Computed values

Formula & System & Functional & Remark & Result \\
\hline
V_O near the a-HfO2/1L-WSe2 interface & a-HfO2 side, 1.5 Å from interface 2, site with 3 Hf nearest neighbors & HSE06+D3(BJ) & one site in one model & net spin moment (charge state +2) 0.00 μB; shortest distance across the vacancy, Hf-Hf (charge state +2) 3.48 Å \\
Si-site vacancy near SiO2 on Si(001), model #3 & 4.8 Å into the Si from interface 2, Si coordination 4 & HSE & one site in one model & net spin moment (charge state +1) 1 μB; shortest distance across the vacancy, Si-Si (charge state +1) 2.73 Å; largest Hirshfeld spin of one atom, on Si (charge state +1) 0.42 μB \\
an O vacancy with added F near the interface of amorphous SiO2 on amorphous InGaZnO4 (model 2) & 0.4 Å into the amorphous SiO2 from interface 1 & HSE & one site in one model & net spin moment (charge state 0) 1 μB; length of the F atom's shortest bond, to Si (charge state 0) 1.64 Å; intrinsic atomic orbital (IAO) charge of the F atom (charge state 0) -0.49 e; largest Hirshfeld spin of one atom, on In (charge state 0) 0.52 μB \\
Si on an outer site of N in free-standing monolayer WSi2N4 & - & HSE & a carrier spreads over the cell; such sites, shapes and spins missed their lab check & net spin moment (charge 0) 1 μB \\
complex of one oxygen vacancy and 2 chlorine atoms near the a-HfO2/a-In2O3 interface & 0.6 Å deep in a-In2O3, measured from interface 1 & HSE & one site in one model & net spin moment (charge state +1) 1 μB; largest Hirshfeld spin of one atom, on O (charge state +1) 0.68 μB \\
an adatom of Se on free-standing monolayer 1T-ZrSe2 & - & HSE & such sites, shapes and spins missed their lab check & net spin moment (charge +2) 0.0 μB; net spin moment (charge +1) 1 μB; net spin moment (charge 0) 0.0 μB; net spin moment (charge -1) 1 μB; net spin moment (charge -2) 0.0 μB \\
Ag dissolved interstitially in a-Si:H with 10% H & charge state -1, ground-state site in each structural model, averaged over models & r²SCAN & a learned potential made the glass & net spin moment 0 μB \\
an N vacancy near the interface of Si3N4 on the polar faces of Al0.25Ga0.75N & 0.8 Å into the Al0.25Ga0.75N from interface 2, the N face, (000-1), of Al0.25Ga0.75N against Si3N4, at a site bonded to 3 Ga + 1 Si & HSE & one site in one model & net spin moment (charge state -3) 0.00 μB; shortest distance across the vacancy, Si-Ga (charge state -3) 2.30 Å \\
interstitial H near the Si(001)/Si4O5N2 interface & 0.4 Å from interface 2 into the Si, q = +1: bonded to 1 Si, q = -1: bonded to 1 Si & HSE & one site in one model & net spin moment (charge state +1) 0.00 μB; length of the H atom's shortest bond, to Si (charge state +1) 1.478 Å; intrinsic atomic orbital (IAO) charge of the H atom (charge state +1) -0.10 e \\
N on Te's site beside a vacancy of Te in the same plane in free-standing monolayer 2H-MoTe2 & - & HSE & may be a broken-symmetry spin state; such sites, shapes and spins missed their lab check & net spin moment (charge -2) 1 μB \\
double selenium vacancy on adjacent sites of one atomic plane in suspended monolayer 2H-MoSe2 & - & HSE & the spin is unsure; such sites, shapes and spins missed their lab check & net spin moment (charge -2) 2 μB \\
Cu_In point defect in suspended monolayer InSe & - & HSE & such sites, shapes and spins missed their lab check & net spin moment (charge 0) 0.0 μB; distance from the Cu atom to its nearest neighbour, Se (charge 0) 2.34 Å; Bader charge of the Cu atom (charge 0) 0.35 e; net spin moment (charge -1) 1 μB; distance from the Cu atom to its nearest neighbour, Se (charge -1) 2.42 Å; Bader charge of the Cu atom (charge -1) 0.28 e \\